NbVCo10 in C2/m by r²SCAN (remark: doubtful) -> mean interatomic distance between vanadium and its 12 nearest neighbouring atoms 2.540 Å, mean interatomic distance between niobium and its 12 nearest neighbouring atoms 2.572 Å